r2SCAN meta-GGA run on Mn3Fe3PtCo (P4mm, tetragonal), +0.75% (001) biaxial strain finished: theoretical E_gap = 0.0 eV
DFT (PBEsol) run on TaNb5C6 (Amm2), on the lattice of TaNb5N6 finished: DOS within ~0.4 eV of EF = 0.697 states/eV per atom
TPSS run on Pb2TiTaO6 (P4/mmm, tetragonal) finished: theoretical E_gap = 0.0 eV
PET-MAD-S 1.6 (machine-learned potential) run on Al5BNP3As2 (Pm, monoclinic), +2% (100) biaxial strain finished: cell volume per atom = 18 Å3/atom